First-principles data

| compound | case | functional | remark | result |
|---|---|---|---|---|
| cyclo[CH(SiH2)CHCHCHCH] adsorbed on Si-terminated IrSi(011) (axes b < a < c) | - | rev-vdW-DF2 | - | longest C–C bond in the adsorbed species 1.58 Å |
| Ni(iPr-dad)2 adsorbed on Ni/Si-terminated NiSi(111) precovered with 13.0 Si per nm² | 1.54 nm² cell, iPr-dad: 1,4-diisopropyl-1,4-diazabutadiene | rev-vdW-DF2 | the search may have missed a lower arrangement of the layer | longest C–C bond in the adsorbed species 1.53 Å; longest nickel-nitrogen bond length in the adsorbate 1.92 Å; longest carbon-nitrogen bond length in the adsorbate 1.48 Å |
| Ti(N(CH3)2)2Cp adsorbed on Al-terminated Al3Ti(110) | - | rev-vdW-DF2 | - | longest C–C bond in the adsorbed species 1.42 Å |
| AlH(hfac) adsorbed on Al-terminated θ-CuAl2(001) | hfac: hexafluoroacetylacetonate | rev-vdW-DF2 | - | longest C–C bond in the adsorbed species 1.52 Å; longest carbon-fluorine bond length in the adsorbate 1.36 Å |
| Rh(CF3C(O)CC(CF3)O)(CO)2/Rh(111) | - | rev-vdW-DF2 | - | longest C–C bond in the adsorbed species 1.56 Å; longest carbon-fluorine bond length in the adsorbate 1.37 Å |